H interstitial in an amorphous Sn-Zn mixed oxide (Sn:Zn = 1:1 by moles of metal), mean of 5 sites, each with 2 Zn nearest neighbours
functional: HSE06
remark: a learned potential made the glass; probably too shallow; leaves out levels buried in the valence band
filled H KS level vs. CBM, -1 charge state: -1.68 eV